As2Te3(201)/Sc2S3(001) junction
functional: r2SCAN+rVV10 with HSE06 band edges
valence-band edge of As2Te3 above that of Sc2S3: 0.62 eV
conduction-band edge of As2Te3 above that of Sc2S3: -0.65 eV

Al0.75Ga0.25As0.9375P0.0625/In0.9375Al0.0625P on In0.25Ga0.75As(110)
functional: HSE06 + spin-orbit coupling
conduction-band edge of In0.9375Al0.0625P above that of Al0.75Ga0.25As0.9375P0.0625: -0.346 eV
valence-band edge of Al0.75Ga0.25As0.9375P0.0625 above that of In0.9375Al0.0625P: 0.021 eV
computed E_g(Al0.75Ga0.25As0.9375P0.0625): 1.893 eV
computed E_g(In0.9375Al0.0625P): 1.568 eV

Na(110) on YF3(111)
functional: r2SCAN+rVV10
film–substrate separation: 1.31 angstrom

GaAs/InxAl1−xP (x = 0.8125) heterojunction on GaAs(001)
functional: HSE06 + spin-orbit coupling
conduction-band edge of In0.8125Al0.1875P above that of GaAs: 0.104 eV
valence-band edge of GaAs above that of In0.8125Al0.1875P: 0.465 eV
computed E_g(GaAs): 1.304 eV
computed E_g(In0.8125Al0.1875P): 1.874 eV

Ni2Ge/Ge(110) interface
functional: r2SCAN with HSE06 band edges
electron injection barrier: 0.66 eV
hole injection barrier: -0.01 eV

Ca2N/MoS2 monolayer
functional: r2SCAN+rVV10 with HSE06 band edges
remark: this method failed a lab check: a barrier's change between two contacts, against spectra
electron injection barrier: 0.316 eV
hole injection barrier: 1.762 eV

NiGe(101) on Ir4Si5(001)
functional: r2SCAN+rVV10
work of separation per unit area: 2.86 J m⁻²
shortest film–substrate distance: 2.16 angstrom
CPD: 0.40 eV

ScAlO3(100)/cubic CdS(110) junction
functional: r2SCAN+rVV10 with HSE06 band edges
valence-band edge of ScAlO3 above that of CdS: -1.90 eV
conduction-band edge of ScAlO3 above that of CdS: 2.53 eV

SrZrO3/BiYO3 heterojunction on BiYO3(001)
functional: a dielectric-dependent hybrid + spin-orbit coupling
remark: this method failed a lab check: barrier for electrons
conduction-band edge of BiYO3 above that of SrZrO3: -0.873 eV

Ba on BeTe(110)
functional: DFT-r2SCAN
interfacial energy: -2.77 J m⁻²

I-42d CuGaSe2(103) on Fdd2 Ag2O3(010)
functional: r2SCAN+rVV10 with HSE06 band edges
valence-band edge of CuGaSe2 above that of Ag2O3: 1.12 eV
conduction-band edge of CuGaSe2 above that of Ag2O3: 0.78 eV

P-3m1 Ge2Sb2Te5(0001) on I-42m Zr3GeO8(001)
functional: r2SCAN+rVV10
work of separation per unit area: 0.34 J m⁻²
shortest film–substrate distance: 3.25 angstrom
dipole potential step across the interface: -0.19 eV

Pd3Sn(100) on As2Te3(100)
functional: r2SCAN+rVV10
shortest film–substrate distance: 2.40 angstrom
dipole potential step across the interface: 0.20 eV

Pt2Te3(0001) on AgInS2(101)
functional: r2SCAN+rVV10
shortest film–substrate distance: 2.88 angstrom
dipole potential step across the interface: -0.39 eV

TmAu(100) on Ag2ZnSiO4(010)
functional: r2SCAN+rVV10
remark: this method failed a lab check: work of separation
work of separation per unit area: 3.63 J m⁻²

LuVO4(100) on AgGaTe2(101)
functional: r2SCAN+rVV10
work of separation per unit area: 0.30 J m⁻²
shortest film–substrate distance: 1.97 angstrom
dipole potential step across the interface: -0.27 eV

Nb2AlC(0001) on triclinic HfZrO4(001) [baddeleyite (001)]
functional: r2SCAN+rVV10
remark: this method failed a lab check: work of separation
work of separation per unit area: 2.74 J m⁻²

AlP/In0.0625Al0.0625Ga0.875P heterojunction on GaP(001)
functional: HSE06 + spin-orbit coupling
conduction-band edge of In0.0625Al0.0625Ga0.875P above that of AlP: 0.554 eV
valence-band edge of AlP above that of In0.0625Al0.0625Ga0.875P: -0.591 eV
computed E_g(AlP): 2.204 eV
computed E_g(In0.0625Al0.0625Ga0.875P): 2.167 eV

4H-SiC with an a-SiO1.45N0.36 overlayer
functional: dielectric-dependent PBE0
remark: a learned potential made the glass
computed forbidden gap width of the dielectric: 7.396 eV

ScNi/CdSe(0001) interface
functional: DFT-r2SCAN
interfacial energy: -1.02 J m⁻²

In3La on a-Al2O3
functional: DFT-r2SCAN
remark: a learned potential made the glass
Φ_m,vac (separated metal slab): 3.105 eV
work of separation W_sep without relaxation: 1.199 J m⁻²

tetragonal PbTiO3(210) on CsF(100)
functional: r2SCAN+rVV10
work of separation per unit area: 1.09 J m⁻²
shortest film–substrate distance: 1.92 angstrom
dipole potential step across the interface: 1.28 eV

Hf(0001) contact to GaP(110)
functional: r2SCAN+rVV10 with HSE06 band edges
remark: this method failed a lab check: a barrier's change between two metals on one substrate
electron injection barrier: 1.08 eV
hole injection barrier: 1.13 eV

Co(0001) on C(111) (diamond structure)
functional: r2SCAN+rVV10 with HSE06 band edges
electron injection barrier: 3.90 eV

TiN(001) on PtCoO2(11−20)
functional: r2SCAN+rVV10
remark: this method failed its lab check
interface separation energy: 2.47 J m⁻²
adhesion energy W_ad (capped at twice the metal's surface energy): 2.47 J m⁻²

AlB2(0001) contact to Si3Ge(112) [diamond structure (110)]
functional: r2SCAN+rVV10 with HSE06 band edges
remark: this method failed a lab check: a barrier's change between two metals on one substrate
electron injection barrier: 0.36 eV
hole injection barrier: 0.47 eV

Ge/AlAs1−xPx (x = 0.0625) heterojunction on GaAs(110)
functional: HSE06 + spin-orbit coupling
valence-band edge of Ge above that of AlAs0.9375P0.0625: 1.294 eV
computed E_g(Ge): 0.711 eV
computed E_g(AlAs0.9375P0.0625): 1.986 eV

CdTe/MgTe heterojunction on CdSe0.375Te0.625(001)
functional: HSE06 + spin-orbit coupling
conduction-band edge of MgTe above that of CdTe: 1.024 eV
valence-band edge of CdTe above that of MgTe: 0.752 eV
computed E_g(CdTe): 1.242 eV
computed E_g(MgTe): 3.018 eV

HfSi on CdSe(000-1)
functional: r2SCAN with HSE06 band edges
remark: this method failed a lab check: a barrier's change between two contacts on one III–V crystal; this method failed a lab check: a barrier's change between two nitrides or other such compounds on Si or Ge
electron injection barrier: 0.77 eV
hole injection barrier: 0.64 eV

Al3Mo on amorphous ZrO2
functional: DFT-r2SCAN
remark: a learned potential made the glass; this method failed a lab check: effective work function on HfO₂
effective work function (EWF): 3.738 eV

GeS(100) on Te(10-10)
functional: r2SCAN+rVV10
work of separation per unit area: 0.32 J m⁻²
shortest film–substrate distance: 3.43 angstrom
dipole potential step across the interface: 0.01 eV

PrHg(111) contact to PtS2(0001)
functional: r2SCAN+rVV10 with HSE06 band edges
remark: this method failed a lab check: a barrier's change between two metals on one substrate; 4f levels left out
electron injection barrier: 0.63 eV
hole injection barrier: 0.57 eV